Formula & Case & Theory & Remark & Result \\
\hline
gaseous PtCl2(CO) & name: carbonyldichloroplatinum & ωB97M-V without VV10//ωB97X-D3(BJ) & not checked against measurements & static isotropic electronic polarizability α$_{iso}$ 12.0 Å³ \\
low-k OSG Si-O scission by HF with H$_{3}$PO$_{4}$ (aqueous, cluster model Si(OSiH$_{3}$)$_{2}$(CH$_{3}$)-OSiH$_{3}$) & associative mechanism, 3 additional explicit waters, preformed etchant complex at 1 mol/L & r2SCAN-D4/SMD//B3LYP-D4 & this method missed its lab check & overall free-energy barrier ΔG‡ (25 °C, largest climb from the reactants or any earlier minimum) 73.3 kJ mol⁻¹; base-10 logarithm of the per-bond Eyring rate in s⁻¹ at 25 °C and a pre-associated etchant concentration of 1 mol L⁻¹ -0.1 \\